{"formula": "reaction of CH₃C(O)OOH with SiH(GeH₃)₂(SiH₃) in water to give CH₃COOH and SiH(GeH₃)₂(OSiH₃)", "case": "un-ionized molecules at 1 M in pure water, without explicit solvation", "xc": "ωB97M-V/SMD//B3LYP-D4", "remark": "checked against only a few measurements", "Gibbs energy of reaction at 25 °C [kJ/mol]": -484.6, "electronic energy of reaction [kJ/mol]": -490.9}
{"formula": "reaction of CH₃C(O)OOH with GeH₃(GeH₃) in water to give CH₃COOH and GeH₂(OH)(GeH₃)", "case": "un-ionized molecules at 1 M in pure water, without explicit solvation", "xc": "ωB97M-V/SMD//B3LYP-D4", "remark": "checked against only a few measurements", "Gibbs energy of reaction at 25 °C [kJ/mol]": -356.8, "electronic energy of reaction [kJ/mol]": -364.6}
{"formula": "reaction of SiF₃(SiH₃) with H₂O₂ in water to give SiF₃(OSiH₃) and H₂O", "case": "un-ionized molecules at 1 M in pure water, without explicit solvation", "xc": "LC-ωPBE-D3(BJ)/SMD//B3LYP-D4", "remark": "checked against only a few measurements", "Gibbs energy of reaction at 25 °C [kJ/mol]": -523.2}
{"formula": "reaction of CH₃C(O)OOH with Ge(OH)(GeH₃)₂(SiH₃) in water to give CH₃COOH and Ge(OH)(GeH₃)(SiH₃)(OGeH₃)", "case": "un-ionized molecules at 1 M in pure water, without explicit solvation", "xc": "PBE0-D3(BJ)/SMD//B3LYP-D4", "remark": "checked against only a few measurements", "Gibbs energy of reaction at 25 °C [kJ/mol]": -345.4}
{"formula": "the aqueous reaction NH3 + Zn(OH)(OZn(OH)(H2O)2)(H2O)2 → Zn(OH)(NH2)(H2O)2 + Zn(OH)2(H2O)2", "case": "undissociated molecules at 1 mol/L in pure water, no explicit solvent", "xc": "DLPNO-CCSD(T)/CBS//B3LYP-D4 plus ωB97M-V/SMD solvation", "remark": "checked against only a few measurements", "Gibbs energy of reaction at 25 °C [kJ/mol]": 15.0}
{"formula": "the aqueous reaction H2O2 + GeH3(OH) → H2O + GeH3(OOH)", "case": "undissociated molecules at 1 mol/L in pure water, no explicit solvent", "xc": "LC-ωPBE-D3(BJ)/SMD//B3LYP-D4", "remark": "checked against only a few measurements", "Gibbs energy of reaction at 25 °C [kJ/mol]": 9.0}
{"formula": "reaction of SiF(NHSiH₃)₃ with H₂O₂ in water to give SiH₃(NH₂) and SiF(OOH)(NHSiH₃)₂", "case": "un-ionized molecules at 1 M in pure water, without explicit solvation", "xc": "r²SCAN-D4/SMD//B3LYP-D4", "remark": "checked against only a few measurements", "Gibbs energy of reaction at 25 °C [kJ/mol]": -15.8}
{"formula": "reaction of Br₂ with SiF₂(SiH₃)₂ in water to give SiF₂Br(SiH₃) and SiH₃Br", "case": "un-ionized molecules at 1 M in pure water, without explicit solvation", "xc": "PBE0-D3(BJ)/SMD//B3LYP-D4", "remark": "checked against only a few measurements", "Gibbs energy of reaction at 25 °C [kJ/mol]": -283.1}
{"formula": "reaction of H₃PO₄ with GeH₂(SiH₃)₂ in water to give P(O)(OH)₂(OGeH₂SiH₃) and SiH₄", "case": "un-ionized molecules at 1 M in pure water, without explicit solvation", "xc": "ωB97M-V/C-PCM//B3LYP-D4", "remark": "checked against only a few measurements", "Gibbs energy of reaction at 25 °C [kJ/mol]": -14.7}
{"formula": "transformation of H₃PO₄ + Si(OH)(OSiH₃)(NHSiH₃)₂ into Si(OH)(NHSiH₃)₂(OP(O)(OH)₂) + SiH₃(OH) with H2O as the solvent", "case": "un-ionized molecules at 1 M in pure water, without explicit solvation", "xc": "PBE0-D3(BJ)/SMD//B3LYP-D4", "remark": "checked against only a few measurements", "Gibbs energy of reaction at 25 °C [kJ/mol]": 3.9}
{"formula": "reaction of HF with GeH(OH)(SiH₃)₂ in water to give H₂ and GeF(OH)(SiH₃)₂", "case": "un-ionized molecules at 1 M in pure water, without explicit solvation", "xc": "r²SCAN-D4/SMD//B3LYP-D4", "remark": "checked against only a few measurements; the continuum hydrates HF too weakly", "Gibbs energy of reaction at 25 °C [kJ/mol]": -52.6}
{"formula": "reaction of Si(NH₂)(SiH₃)₂(NHSiH₃) with H₂O in water to give SiH₃(NH₂) and Si(OH)(NH₂)(SiH₃)₂", "case": "un-ionized molecules at 1 M in pure water, without explicit solvation", "xc": "r²SCAN-D4/SMD//B3LYP-D4", "remark": "checked against only a few measurements", "Gibbs energy of reaction at 25 °C [kJ/mol]": -38.2}